DFT results

## atomic N adsorbed on clean Au(111), coverage 0.86 per nm²
vdW-DF2 results
remark: the same calculation in r2SCAN+rVV10 missed its lab check; the real surface's reconstruction is left out
E_slab+ads − E_slab − E_ads,free: -2.47 eV
adsorption energy relative to ½ N₂: 2.65 eV

## Rh(Me-amd)(CO)2 adsorbed on Rh(111) precovered with 6.4 CH3 per nm², 1.57 nm² cell, Me-amd: N,N'-dimethylacetamidinate
RPBE//rev-vdW-DF2 results
remark: the same calculation in rev-vdW-DF2 missed its lab check on clean surfaces
chemisorption or physisorption energy (negative if bound): 0.01 eV

## SiH₃Cl adsorbed on Si-terminated NiSi₂(111) with 15.6 × 10¹⁴ atoms/cm² of predeposited Si, 1.15 nm² cell
RPBE//rev-vdW-DF2 results
remark: the same calculation in rev-vdW-DF2 missed its lab check on clean surfaces
chemisorption or physisorption energy (negative if bound): 0.16 eV
change in adsorption energy relative to the clean surface (positive = weaker binding): 0.01 eV

## CH₃ adsorbate on the CoAl(110) slab with mixed Al–Co termination and a pre-existing adlayer of 3.3 CH₂CHCH₂ units per nm², 0.91 nm² cell
r2SCAN+rVV10//rev-vdW-DF2 results
remark: the same calculation in rev-vdW-DF2 missed its lab check on clean surfaces; the slab's lower magnetic state isn't used
chemisorption or physisorption energy (negative if bound): -2.34 eV
change in adsorption energy relative to the clean surface (positive = weaker binding): -0.02 eV

## SiH₂I₂ on the N(CH₃)₂-modified Mo₃Si(110) slab (silicon termination, initial N(CH₃)₂ surface density 3.7 per nm²), 1.35 nm² cell
optB88-vdW//rev-vdW-DF2 results
remark: the same calculation in rev-vdW-DF2 missed its lab check on clean surfaces; the layer rearranges into a higher form than its reference, and a lower one may exist; the search may have missed a lower arrangement of the layer
chemisorption or physisorption energy (negative if bound): -1.28 eV

## Ni(dmap)2 adsorbed on Al/Ni-terminated NiAl(110) precovered with 7.3 CH3 per nm², 1.64 nm² cell, dmap: 1-dimethylamino-2-propoxide
r2SCAN+rVV10//rev-vdW-DF2 results
remark: the same calculation in rev-vdW-DF2 missed its lab check on clean surfaces
chemisorption or physisorption energy (negative if bound): -0.85 eV

## adsorbed BCl₃ on clean TaC(100), coverage 0.78 per nm², intact
r2SCAN+rVV10 results
remark: this method missed its lab check
E_slab+ads − E_slab − E_ads,free: -2.24 eV

## HBr adsorbed on Si(111), with one F on each top Si atom, coverage 0.87 per nm², intact
ωB97M-V//r2SCAN+rVV10 results
remark: not checked against measurements; an idealized termination
E_slab+ads − E_slab − E_ads,free: -0.12 eV

## TiCl4 adsorbed on Al-terminated γ-TiAl(110) precovered with 8.8 CH3 per nm², 1.37 nm² cell
r2SCAN+rVV10//rev-vdW-DF2 results
remark: the same calculation in rev-vdW-DF2 missed its lab check on clean surfaces; the surface itself rearranges; the layer rearranges into a higher form than its reference, and a lower one may exist; the layer has a lower arrangement that the search missed; the search may have missed a lower arrangement of the layer; may include a further rebuilding of the surface; the layer is metastable; the slab's lower magnetic state isn't used
chemisorption or physisorption energy (negative if bound): -1.73 eV
change in adsorption energy relative to the clean surface (positive = weaker binding): 0.90 eV

## CO2 adsorbed on Al-terminated Ni2Al3(10-11)
RPBE//rev-vdW-DF2 results
remark: the same calculation in rev-vdW-DF2 missed its lab check
chemisorption or physisorption energy (negative if bound): -1.20 eV
ΔE_f (vs. H₂O(g), CH₄(g), H₂(g)): 0.82 eV

## ZrCl₄ on anatase TiO₂(001) after fluorination, bearing 4.7 terminal F per square nanometre, coverage 0.78 per nm², intact
ωB97M-V//r2SCAN+rVV10 results
remark: not checked against measurements; the real surface's reconstruction is left out
E_slab+ads − E_slab − E_ads,free: -2.32 eV

## EtSH adsorbed on bare zinc-blende ZnS(110), coverage 0.82 per nm², intact
rev-vdW-DF2//r2SCAN+rVV10 results
remark: the same calculation in r2SCAN+rVV10 missed its lab check
E_slab+ads − E_slab − E_ads,free: -0.93 eV